* ordered In$_{2}$S$_{1.5}$Te$_{1.5}$ [Cm], biaxial ε$_{∥}$ = -2%, (100) plane: PBE+D3(BJ) maximum distance from S to its first-shell neighbors 2.682 Å, perpendicular strain ε$_{⊥}$ along the (100) normal 2.013 %
* BaPbSn2O6 [P4/mmm]: PBEsol (remark: without LO-TO splitting) maximum zone-center phonon frequency (no LO-TO splitting) 717 cm⁻¹
* NiCo$_{4}$Ru$_{5}$ [P4/mmm]: PBEsol (remark: doubtful) net magnetization 0.62 Bohr magnetons per atom
* rosiaite (PbSb$_{2}$O$_{6}$), biaxial ε$_{∥}$ = +2.4%, (10$\bar{1}$0) plane: rev-vdW-DF2 electron effective mass m* 0.38 m₀